Q: What does r2SCAN meta-GGA give for KCdZn2B2O6F in P-31c?
A: The density is 4.21 g/cm³, the energy above competing phases is -15 meV/atom and the cohesive energy is 4.90 eV/atom.

Q: What does r2SCAN meta-GGA give for DyRhIn in P-62m?
A: The density is 10.07 g/cm³, the energy above competing phases is 7 meV/atom and the states at Fermi level is 0.58 per eV per atom.

Task: estimate the r2SCAN meta-GGA result for LiAgB2S4 in I-4.
Answer: density 3.54 g/cm³, energy above competing phases 32 meV/atom and cohesive energy 4.20 eV/atom

Q: What does r²SCANh give for In15Mo8SbO48 in Cmm2?
A: The density is 6.42 g/cm³ and the energy above competing phases is 44 meV/atom.

Q: What does r²SCAN+rVV10 give for Th3GaIn2CsTe3 in Cm?
A: The density is 7.06 g/cm³, the energy above competing phases is 40 meV/atom, the cohesive energy is 4.58 eV/atom and the states at Fermi level is 0.25 per eV per atom.

Task: estimate the r2SCAN meta-GGA result for GaZn2W in P4/mmm.
Answer: density 11.16 g/cm³, cohesive energy 3.26 eV/atom and states at Fermi level 0.43 per eV per atom

Task: estimate the r2SCAN meta-GGA result for IrV3O9 in P-31c.
Answer: density 3.52 g/cm³, energy above competing phases 22 meV/atom and cohesive energy 5.74 eV/atom

Q: What does r2SCAN meta-GGA give for Cu2MgNd2 in P4/mbm?
A: The density is 6.28 g/cm³, the energy above competing phases is -12 meV/atom and the states at Fermi level is 0.89 per eV per atom.

Q: What does r2SCAN meta-GGA give for TiWO5 in Cc?
A: The density is 5.03 g/cm³, the energy above competing phases is 103 meV/atom and the cohesive energy is 6.48 eV/atom.

Q: What does BEEF-vdW give for MnCrSi2 in P21?
A: The density is 5.66 g/cm³, the energy above competing phases is 38 meV/atom and the states at Fermi level is 0.66 per eV per atom.

Q: What does r²SCAN+rVV10 give for CaBiN in Cmcm?
A: The density is 6.59 g/cm³, the energy above competing phases is 227 meV/atom, the cohesive energy is 3.67 eV/atom and the states at Fermi level is 0.31 per eV per atom.

Q: What does r2SCAN meta-GGA give for Ni3V in Cmcm?
A: The density is 8.68 g/cm³, the energy above competing phases is 10 meV/atom, the cohesive energy is 4.87 eV/atom and the states at Fermi level is 0.71 per eV per atom.